[r2SCAN] Zr₄PtCu (I422, no. 97): energy of formation = -0.5 eV per atom